Computed values

A selenium-for-arsenic substitution adjacent to an arsenic monovacancy (SeAs–VAs) in GaAs was studied in DFT-r2SCAN (remark: the host may rearrange around Se_As–v_As(0); Se_As–v_As can rearrange into a lower defect), where its transition level above valence band (+2/0) equals 0.26 eV.
Within DFT-HSE06, an oxygen-for-nitrogen substitution (ON) in C14H10Br2Cu2N4 (space group C2/c) (8f (0.07, 0.27, 0.09)) (remark: further charges may be stable) is found to have a transition level above valence band (0/-1) of 1.66 eV and a transition level below conduction band (0/-1) of 0.05 eV.
A neutral Ti vacancy in TiS2 (space group R-3m) (Ti-rich) was studied in r²SCAN+rVV10, where its change of net moment equals 0.0 μB.
Within r²SCAN+rVV10, a (10-1)-oriented Sb2Se3 surface (space group P2_1/m) (top layer Se, then SbSe2) is found to have an outer atoms move out from slab middle (Se) of -0.12 Å.
A barium antisite on the magnesium site (BaMg) in Ba2Mg3F10 (space group C2/m) (4i Wyckoff site with reduced coordinates (0.43, 0, 0.55)) was studied in DFT-HSE06, where its transition level above valence band (+1/0) equals 1.29 eV and its transition level below conduction band (+1/0) equals 8.20 eV.
Within DFT-r2SCAN, a (103)-oriented kesterite Cu2BeSnSe4 surface (top layer half a layer of Sn, then Se, from the bulk band edges) is found to have an ionization potential of 5.17 eV.
A nitrogen-for-oxygen substitution adjacent to a sulfur-for-oxygen substitution (NO–SO) in ZnO was studied in PBE0 (remark: N_O–S_O(+4) may not be converged; N_O–S_O can rearrange into a lower defect), where its transition level above valence band (+4/+3) equals 0.56 eV.
Within DFT-r2SCAN, a dilute Pd solute in Pt2ZrGa (space group Cmcm) (remark: it replaces Pt) is found to have a heat of solution at saturation of 0.06 eV and a change of volume of -0.2 Å³ per solute atom.
a (0001)-oriented BaSn5 surface (space group P6/mmm) (top layer half a layer of Ba, then 2 Sn) was studied in DFT-r2SCAN, where its work function equals 1.67 eV.
Se on In's site in BaIn2Se4 (space group Fddd) (site 32h at 0.09 0.3 0.25) was studied in DFT-HSE06 (remark: further charges may be stable), where its transition level above valence band (0/-1) equals 1.22 eV, its transition level below conduction band (0/-1) equals 1.45 eV, its transition level above valence band (-1/-3) equals 2.42 eV and its transition level below conduction band (-1/-3) equals 0.26 eV.
a (100)-oriented triclinic WO3 surface (space group P-1) (top layer half a layer of O, then O and W, from the bulk band edges) was studied in DFT-HSE06, where its electron affinity equals 5.91 eV. As measured, WO3 (P21/c) has an electron affinity of 6.4 eV.
The (110) surface of SrSiN2 (space group P21/c) (ending in N over Si, N and Sr) was studied in DFT-r2SCAN, where its surface energy equals 1.22 J/m².
Within r²SCAN with HSE06 band edges, a sodium antisite on the barium site (NaBa) in NaBa3TaO6 (space group R-3c) is found to have an emission width at 300 K (electron capture at charge 0) of 0.65 eV.
Within DFT-r2SCAN, a (110)-oriented Mg3NF3 surface (space group Pm-3m) (top layer half a layer of Mg2F2, then MgNF) is found to have a surface energy of 1.41 J/m².
Within r²SCAN+rVV10, Y2SiAt2 (space group R-3m) is found to have a volume of 33.7 Å³ per atom.
A substitutional gold atom adjacent to an interstitial iron atom (Au_Si–Fe_i) in Si was studied in DFT-HSE06 (remark: shallow levels aren't counted), where its highest stable charge equals 1 e and its lowest stable charge equals -1 e.